DFT results

GGA-PBEsol run on In3BN3P (P3m1, No. 156), -2% biaxial strain in the (11-20) plane finished: lowest ω_opt(Γ) (< 0 if imaginary) = 52.97 cm⁻¹
MACE-MPA-0 (machine-learned potential) run on Zr2CSn (R-3m, No. 166) finished: lowest ω_opt(Γ) (< 0 if imaginary) = 90.43 cm⁻¹
GGA-PBEsol run on Ruddlesden-Popper Ba2ZrO4 (I4/mmm, No. 139), -3% biaxial strain in the (001) plane finished: lowest ω_opt(Γ) (< 0 if imaginary) = 89.74 cm⁻¹, mean high-frequency relative permittivity = 4.597, zero-frequency electronic refractive index (directional average) = 2.144, birefringence n_∥ − n_⊥ relative to the optic axis = 0.007
r²SCAN run on SrAl2O4 (strontium aluminate) (Pnma, No. 62), at 5 GPa finished: lowest ω_opt(Γ) (< 0 if imaginary) = 110.1 cm⁻¹, mean high-frequency relative permittivity = 3.401, zero-frequency electronic refractive index (directional average) = 1.844; vs experiment: SrAl2O4 (P21) at ambient pressure: refractive index 1.663 (at 589 nm, greatest principal value)